DFT results

Compound & System & Functional & Remark & Nuclear stopping cross section (at 212 eV) [eV Å²] & Nuclear stopping cross section (at 637 eV) [eV Å²] & Nuclear stopping cross section (at 2124 eV) [eV Å²] & Nuclear stopping cross section (at 6371 eV) [eV Å²] \\
\hline
isolated Hf⁰–Hg⁰ atom pair & lowest electronic state found, classical scattering by the repulsive part of the potential, Hg striking Hf at rest, by laboratory energy & scalar-relativistic r²SCAN & not checked against measurements & 596 & 1170 & 2340 & 4130 \\